Calculated properties

Cs2Nb3Sn5I in P-6m2 was studied in DFT (PBEsol), where its net moment equals 0.00 μB/atom. Within DFT (r2SCAN), Na2W4O13 in C2, No. 5 is found to have a net moment of 0.00 μB/atom. BaCl3 in P63/mmc, No. 194 was studied in r2SCAN+rVV10 (remark: the magnetic order is undecided), where its net moment equals 0.25 μB/atom. Th5ScSi4 in P4/m, No. 83 was studied in DFT (r2SCAN), where its net moment equals 0.00 μB/atom. Within r2SCAN+rVV10, wurtzite MgSe in P63mc, No. 186 is found to have a net moment of 0.00 μB/atom. Within DFT (r2SCAN), SrCaCu4O4 in I-4m2 is found to have a net moment of 0.00 μB/atom. Within DFT (r2SCAN), Na7InS3 in I4/mmm, No. 139 is found to have a net moment of 0.00 μB/atom. Within r2SCAN+rVV10, NaYZnSe3 in R3m is found to have a net moment of 0.00 μB/atom. Within DFT (r2SCAN), Na2AuBi in Cmcm, No. 63 is found to have a net moment of 0.00 μB/atom. Na2TiSe3 in C2/c, No. 15 was studied in r2SCAN+rVV10, where its net moment equals 0.00 μB/atom. Within DFT (r2SCAN), BaCu2Te2 in Pnma, No. 62 is found to have a net moment of 0.00 μB/atom. Within DFT (PBEsol), Lu2MgOs in P4/mmm, No. 123 is found to have a net moment of 0.00 μB/atom. Cs3VSe4 in I-43m, No. 217 was studied in r2SCAN+rVV10, where its net moment equals 0.00 μB/atom. Within DFT (r2SCAN), NaW2O6 in I4/mmm, No. 139 is found to have a net moment of 0.00 μB/atom. Within DFT (r2SCAN), Ba2SeO5 in I4mm, No. 107 is found to have a net moment of 0.00 μB/atom. Within hybrid DFT (HSE06), LiAuSe in Cmcm, No. 63 is found to have a net moment of 0.00 μB/atom.